Computed values

SrMo2O4(AsO4)2 in P21/c; G0W0 with the Bethe-Salpeter equation (from r²SCAN); calculated optical bandgap at the G0W0/BSE level 3.30 eV; lowest direct exciton energy (G0W0+BSE) 3.37 eV; calculated exciton binding energy included in the optical gap 1.98 eV
Sr2AgTaO6 in P21/m; G0W0 with the Wannier-Mott model (from r²SCAN) (remark: estimated for the indirect exciton, with the direct one at 1.31 eV, and with the binding by the Wannier-Mott model); calculated optical bandgap at the G0W0/BSE level 1.14 eV